Calculated properties

- wurtzite AlN, Zr$_{Al}$–V$_{N}$, charge -1, spin 1/2, about Cs symmetry, nucleus: Al with 3 N at 1.91 to 1.95 Å, 2.75 Å from the atom with the most spin: DD-PBE0 on HSE06 geometries (remark: the isotropic part lacks core polarization) isotropic ²⁷Al HFCC -45.4 MHz, ²⁷Al dipolar hyperfine coupling b (A$_{∥}$ = a$_{iso}$ + 2b) -2.51 MHz
- α-Al2O3 in R-3c, C on Al's site next to Mg on Al's site, charge -1, spin 1/2, about C1 symmetry, nucleus: Mg with 6 O at 1.94 to 2.10 Å, part of the defect, 2.96 Å from the atom with the most spin: r2SCAN on HSE06 geometries (remark: the isotropic part lacks core polarization) isotropic part of the ²⁵Mg hyperfine tensor -0.50 MHz, axial component b of the ²⁵Mg hyperfine tensor (A$_{∥}$ = A$_{iso}$ + 2b) -0.18 MHz
- single-silanol-terminated (101) surface of α-cristobalite SiO$_{2}$ with a hydroxyl density of 4.9 nm⁻², etch step (*CH2)SiF3 + HF(g) + H2O(g) → *CH3 + H2O(g) + SiF4(g) (HF breaking the last Si-C back bond, with H2O as the proton's relay), computational cell spanning 1.63 nm² in the surface plane: HSE06-D3(BJ)//r2SCAN+rVV10 (remark: r2SCAN+rVV10 missed its lab check on barriers) reaction barrier measured from the adsorbed initial state 1.94 eV, TS energy relative to isolated reactants 0.54 eV, backward barrier from the surface-bound products 2.15 eV
- monoclinic HfO$_{2}$ in P2$_{1}$/c, Mg$_{Hf}$–Ti$_{Hf}$, defect charge of 0: r2SCAN (remark: such values missed their lab check) initial-state O 1s core-level shift ΔE$_{B}$ with respect to the perfect crystal for the atom at 1.2 Å from the defect centre 0.05 eV, initial-state O 1s core-level shift ΔE$_{B}$ with respect to the perfect crystal for the atom at 1.9 Å from the defect centre 1.96 eV, initial-state O 1s core-level shift ΔE$_{B}$ with respect to the perfect crystal for the atom at 2.3 Å from the defect centre 0.31 eV, initial-state O 1s core-level shift ΔE$_{B}$ with respect to the perfect crystal for the atom at 2.6 Å from the defect centre -0.43 eV, initial-state ΔE$_{B}$(O 1s), defective minus perfect crystal, for a single atom 2.9 Å from the defect centre (lower signed value of 2 site types there) -0.16 eV, O 1s BE shift vs. defect-free bulk in the initial-state approximation (single atom 2.9 Å from the defect centre, higher-valued of 2 environments at this distance) 0.38 eV
- AlH(CH3)2 adsorbed on Al/Co-terminated CoAl(110) precovered with 6.6 CH3 per nm², 0.91 nm² cell: optB88-vdW//rev-vdW-DF2 (remark: a rough estimate, and no saddle) barrier to passage of the molecule through the surface layer, measured from the gas phase 0.23 eV
- vapor-phase abstraction reaction of SiCl(CH$_{3}$)$_{3}$ with oxygen atoms producing SiCl(CH$_{2}$)(CH$_{3}$)$_{2}$ and OH: ωB97X-D3(BJ) length of the reacting C–H bond in the first reactant 1.10 Å, Mayer bond order of the reacting C-H bond in the first reactant 0.93, Hirshfeld atomic charge of the carbon at the reaction centre in the first reactant -0.24 e
- NH$_{3}$ adsorbed on the Rh(211) surface precovered with 2.8 × 10^14 CH$_{2}$CHCH$_{2}$/cm², 1.07 nm² of surface per periodic cell: optB88-vdW//rev-vdW-DF2 (remark: the same calculation in rev-vdW-DF2 missed its lab check on clean surfaces) adsorption energy E$_{ads}$ (negative = bound) -0.89 eV, E$_{ads}$ − E$_{ads}$(clean surface), positive if weaker 0.31 eV
- Ga-Zn-O in the amorphous phase (Ga:Zn at. ratio 1:5), Ga atom (bonded to 5 O at 1.85 to 2.29 Å), pristine, quenched model 6: LAK on r2SCAN geometries (remark: such values missed their lab check; a learned potential made the glass) ⁷¹Ga C_Q -13.7 MHz
- tetragonal rutile O$_{2}$Sn, Tc$_{Sn}$, μ$_{tot}$(q = +2) = 1 μB, μ$_{tot}$(q = +1) = 2 μB: HISS (remark: such values missed their lab check) structural relaxation energy of the q = +2 state from the atomic positions of the q = +1 state 0.90 eV, Huang-Rhys parameter for charge state +2, from the relaxed geometry of charge state +1 16, effective phonon frequency ħΩ for charge state +2 in the +2/+1 configuration coordinate diagram 48 meV, structural relaxation energy of the q = +1 state from the atomic positions of the q = +2 state 0.89 eV, Huang-Rhys parameter for charge state +1, from the relaxed geometry of charge state +2 16, effective phonon frequency ħΩ for charge state +1 in the +2/+1 configuration coordinate diagram 48 meV
- intermediate of the gas-phase reaction CoCp2 + Si(OH)3(Si(OH)3) → Co(Si(OH)3)Cp + Si(OH)3(cyclo[CHCHCHCHCH]), doublet, whose only reacting bonds are the old Co-C and the new Co-Si; second reactant: a molecular model of an oxygen vacancy, which is an Si-Si bond; surface modeled: silica: PW6B95-D3(BJ)//ωB97X-D3(BJ) (remark: not checked against measurements) enthalpy relative to the separated reactants at 298 K 45.6 kJ mol⁻¹
- cubic CoSi in P2$_{1}$3, randomly located carbon interstitial defects (C_i), 12.0 per 100 host sites, ferromagnetic initial configuration: PBEsol (remark: the interstitials may not be on their most stable site; the lattice partly rebuilt itself on relaxing; a cell changed shape, which a film might not allow; not fully relaxed) mean absolute value of the on-site magnetic moments m$_{i}$ 0.00 μ_B, highest absolute value of the atom-resolved magnetic moments m$_{i}$ 0.21 μ_B
- HfO$_{2}$ with the monoclinic P21/c structure and dual cation substitution by Al (3.12%) and P (3.12%), no applied stress, one SQS realization with cell contents Hf$_{30}$AlPO$_{64}$: LDA mean static dielectric constant at fixed strain 17.5, minimum principal value of the static relative permittivity tensor at fixed strain 14.9, intermediate principal clamped static permittivity ε^S 18.2, maximum principal value of the clamped static dielectric tensor (constant strain) 19.6
- tetragonal HfO$_{4}$Si in I4$_{1}$/amd, Cu$_{Hf}$, charge -1, spin 1, about C2v symmetry, nucleus: O with 1 Si at 1.62 Å, 1 Cu at 2.18 Å and 1 Hf at 2.19 Å, 2.18 Å from the atom with the most spin, mean of 2 alike: HSE06 isotropic hyperfine interaction with the oxygen-17 nucleus -24.6 MHz, uniaxial hyperfine constant b of the oxygen-17 nucleus (A∥ = a + 2b) -5.46 MHz, eQV_zz/h at the ¹⁷O nucleus 3.74 MHz, electric field gradient asymmetry parameter 0.87, atomic spin population (Voronoi partitioning) 0.061 electrons, atomic s spin population ρ$_{s}$ (PAW sphere) 0.006 electrons
- aqueous equilibrium [Cu(NO3)2(H2O)4] + NO3⁻ ⇌ [Cu(NO3)3(H2O)2]⁻ + 2 H2O, ligand, in any protonation state: nitrate: r2SCAN-D4/SMD//B3LYP-D4 with no outer waters (remark: the same calculation in ωB97M-V/SMD missed its lab check; the method's mean absolute error on like measurements is 10.1 log units) log10 K$_{assoc}$ at T = 25 °C 3.2
- porous organosilicate glass (SiCOH) with two methyl groups to three Si (modelled as Si27C18O45H54), reaction Si-CH3 + H2S → Si-SH + CH4 of one molecule with one Si-CH3 bond, at one 1.84 Å bond picked as typical, with the attacked Si bonded to 3 O and 1 C, and the leaving C to 3 H and 1 Si at angles of 110°, 111° and 111° to the bond, at the transition state: r2SCAN+rVV10 (remark: the glass is a bond-switching model) imaginary frequency ν‡ with the rest of the glass network frozen 637 1/cm, internuclear distance r between the attacked silicon and the leaving carbon 2.15 Å, d(Si–S) between the attacked atom and the S from the molecule 2.57 Å, distance between the attacking molecule's sulfur and the transferring hydrogen 1.82 Å, C(leaving)–H(transferred) distance 1.27 Å
- a bilayer of HfSSe (S-Hf-Se from the bottom) on ZrS2 in AbC CaB stacking, sites lettered from the bottom, anions in capitals, strained to a common lattice: optB86b-vdW (remark: not checked against measurements) electrostatic potential difference (vacuum above minus vacuum below) 33.7 mV
- 4H-SiC in P63mc, interstitial As, 4H polytype, charge +5, no free-carrier scattering, 1e20 defects/cm³: r2SCAN + T-matrix and Boltzmann transport (remark: this method missed its lab check on dopants that give free carriers; the defect's scattering is probably a little low) mode-averaged phonon-defect scattering rate at 2 THz with only the interatomic force constants (IFCs) perturbed 0.13 ns⁻¹, mode-averaged phonon-defect scattering rate at 3 THz with only the interatomic force constants (IFCs) perturbed 0.77 ns⁻¹, mode-averaged phonon-defect scattering rate at 4 THz with only the interatomic force constants (IFCs) perturbed 3.1 ns⁻¹, mode-averaged phonon-defect scattering rate at 6 THz with only the interatomic force constants (IFCs) perturbed 26 ns⁻¹, mode-averaged phonon-defect scattering rate at 8 THz with only the interatomic force constants (IFCs) perturbed 190 ns⁻¹, mode-averaged phonon-defect scattering rate at 12 THz with only the interatomic force constants (IFCs) perturbed 260 ns⁻¹
- hexagonal La$_{2}$O$_{3}$ in P$\bar{3}$m1, Be$_{La}$: r2SCAN minimum Be–O interatomic distance in charge state +2 1.64 Å, displacement of Be from the lattice site in charge state +2 0.90 Å, minimum Be–O interatomic distance in charge state +1 1.60 Å, displacement of Be from the lattice site in charge state +1 1.05 Å, minimum Be–O interatomic distance in charge state -1 1.59 Å, displacement of Be from the lattice site in charge state -1 1.16 Å
- hexagonal Os in P6$_{3}$/mmc, Sc_Os at the (0001) I2 stacking fault: r2SCAN (remark: not checked against measurements) E$_{seg}$ at the site nearest the fault plane, negative for binding -0.728 eV
- unsupported ultrathin film of rutile-phase TiO$_{2}$ (P42/mnm) consisting of 6 cation planes parallel to (110), 2×1 cell, bare, 1 Hf_Ti per 38 Å² cell, dopants in the second cation layer: r2SCAN on r2SCAN+rVV10 geometries (remark: not checked against measurements) solution energy (taking up monoclinic HfO2 and giving off rutile TiO2) 0.529 eV per Hf, change in vacuum-level offset upon doping (face nearer the dopants minus far face) 0.28 eV
- YAl3N4 in Cm, interstitial K, an ordered alloy: r2SCAN minimum K–N interatomic distance in charge state +1 2.43 Å
- (K,Nb)-substituted perovskite BaTiO$_{3}$ with 4 K_Ba and 4 Nb_Ti in a 8-f.u. cell, one SQS realization, cell and ions fully relaxed at 0 GPa, Cc, axes a$_{pc}$ ≤ b$_{pc}$ ≤ c$_{pc}$: PBEsol on r2SCAN+rVV10 geometries (remark: not checked against measurements) average a-axis dynamical effective charge of oxygen -3.08 e, site-averaged b-axis Born effective charge of oxygen -3.05 e, mean Z*$_{cc}$(O) -3.05 e
- an extra Fe atom in organosilicate glass (SiCOH) with CH2 as a quarter of its bridges, mean over cells' lowest sites: PBEsol on r2SCAN geometries (remark: not checked against measurements; the glass is a bond-switching model) E(+1/+2) - E$_{VBM}$ 1.15 eV, E(0/+1) - E$_{VBM}$ 2.40 eV, E(−1/0) - E$_{VBM}$ 3.78 eV
- TS geometry for migration of atomic silicon into Nb(110), 1.6 Si per nm², connecting the most stable surface site and the most stable site between 2.15 and 4.3 Å deep: rev-vdW-DF2 (remark: the saddle leads to a state with a displaced host atom) height of Si relative to the top atomic plane of the clean surface -2.22 Å, minimum Si–Nb interatomic distance 2.32 Å, Bader charge on Si -0.78 e
- (110) CuCl surface, ligand transfer Cl* + Hdmae → dmae* + HCl (dmae = 2-dimethylaminoethoxide), which hands dmae to a top Cu atom (originally bonded to 3 Cl), simulation cell with a 1.60 nm² cross-section parallel to the surface: r2SCAN+rVV10 (remark: the saddle may be that of another motion; the whole slab distorted, so it may not be the real surface) r(N-Cu) at the TS, bond formed 1.99 Å, r(H-Cl) at the TS, bond formed 1.30 Å, hydrogen-oxygen distance in the transition-state geometry, for the bond that breaks 2.48 Å, Cl–Cu separation at the saddle point (shortest of 3 bonds broken in the reaction) 2.36 Å, length of the longest of 3 scissile Cl-Cu bonds in the transition-state geometry 4.52 Å, lower-bound estimate of the imaginary harmonic frequency at the transition state 276 1/cm
- β-Si3N4(0001) with 6.0 NH2 and 6.0 NH per nm², reaction Si-N-H* + TaCl5 → Si-N-TaCl4* + HCl (next cycle's ligand exchange; following N-H* + SiCl4 → N-SiCl3* + HCl and then N-SiCl3* + NH3 → N-SiCl2(NH2)* + HCl and then N-SiCl2(NH2)* + NH3 → N-SiCl(NH2)2* + HCl and then N-SiCl(NH2)2* + NH3 → N-Si(NH2)3* + HCl; the grafted Si is bonded to one NH of the surface), 1.50 nm² cell: transition-state theory on HSE06-D3(BJ)//r2SCAN+rVV10 (remark: r2SCAN+rVV10 missed its lab check on barriers; a higher saddle may lie on the way; the products lie above the transition state) log10 of the rate constant (s⁻¹) for reaction from the adsorbed state at 100 °C -1.6, log10 of the rate constant (s⁻¹) for reaction from the adsorbed state at 200 °C 1.4, log10 of the rate constant (s⁻¹) for reaction from the adsorbed state at 300 °C 3.3, log10 of the rate constant (s⁻¹) for reaction from the adsorbed state at 400 °C 4.6
- amorphous phase of In-Ga-Zn-O with 2:3:1 cation stoichiometry, In atom (bonded to 5 O; to 6 O without the defect; 2.02 Å from the defect) at an O vacancy (charge +2; the missing O was bonded to 1 In, 2 Ga and 1 Zn; nearest metals In at 2.0 Å, Ga at 2.0 Å, Zn at 2.2 Å, Ga at 2.4 Å and Ga at 3.4 Å): LAK on r2SCAN geometries (remark: such values missed their lab check, which had only other elements; a learned potential made the glass; includes a lasting rearrangement of the glass; the sign means little, as η is near 1) ¹¹⁵In quadrupolar coupling constant C_Q 114 MHz
- zinc-blende GaP in F-43m, N on P's site next to O on P's site, charge 0, spin 1/2, about Cs symmetry, nucleus: P with 4 Ga at 2.36 Å, 6.02 Å from the atom with the most spin, mean of 2 alike: HSE06 (remark: the isotropic part lacks core polarization) ³¹P principal hyperfine coupling constant (smallest in magnitude) 33.0 MHz, median-magnitude eigenvalue of A(³¹P) 33.8 MHz, ³¹P A-tensor principal component of greatest magnitude 47.9 MHz
- vapor-phase abstraction reaction of Si(CH$_{3}$)$_{4}$ with chlorine atoms producing Si(CH$_{2}$)(CH$_{3}$)$_{3}$ and HCl: r2SCAN-D4//ωB97X-D3(BJ) (remark: the same calculation in ωB97M-V missed its lab check on activation energies; the saddle lies below the separated products) enthalpy of activation at 298 K (doublet pathway, from separated reactants) -47.9 kJ mol⁻¹
- cubic Al$_{2}$Pt in Fm$\bar{3}$m, S$_{i}$ migration, in its equilibrium configuration S kicks out a host Pt and occupies its site, at the rate-limiting transition state for 3D diffusion, S coordinated by 1 Pt and 6 Al, host Pt displaced off-lattice: r2SCAN (remark: rough, from a coarse k-mesh) relaxation volume ΔV$_{rel}$ 21.1 Å^3
- dicobalt hexacarbonyl tert-butylacetylene adsorbed on Si0.5Ge0.5(100)-(2×1), with one Cl on each dimer atom, adsorbed without dissociation, 0.41/nm²: RPBE-D3//r2SCAN+rVV10 (remark: not checked against measurements; one random arrangement of the alloy) adsorption energy (negative if bound) -0.55 eV
- IrSi in Pnma, Hf migration by the vacancy mechanism, on Ir's site, paired with a vacancy of Ir, axes b < a < c, rich limits set by the pure elements or spontaneous vacancies, ignoring other compounds: r2SCAN (remark: this method missed its lab check; diffusion in real samples may be far faster) E$_{a}$ for diffusion, equilibrium c$_{v}$, Ir-rich 4.27 eV, E$_{a}$ for diffusion, equilibrium c$_{v}$, Si-rich 2.81 eV